[r²SCAN] Li2GeSe3 [Cmc21]: volume = 23.9 Å³/atom